compound & space group & case & method & remark & surface energy σ [J m⁻²] \\
\hline
Li2CuSn2 & I41/amd & (101) surface, 8.6 Å film & r²SCAN+SOC & - & 0.75 \\
HfZr3VN5 & I4mm & (110) surface, 4.5 Å film & DFT-PBEsol & not the ground state & 1.54 \\